First-principles data

When Cu2CdGeSe2S2 (Fmm2) (1 + 1 superlattice) is calculated with HSE, the mass per unit volume is 5.123 g cm⁻³, the average nearest-neighbour interatomic distance is 2.339 Å, the a is 7.956 Å, the b is 8.020 Å, the unit-cell parameter c is 10.86 Å and the Se–neighbour distance averaged over the 4 closest atoms is 2.475 Å.
When Hf2ZrN (Cmmm) is calculated with LDA, the average volume per atom is 16.7 Å^3/atom.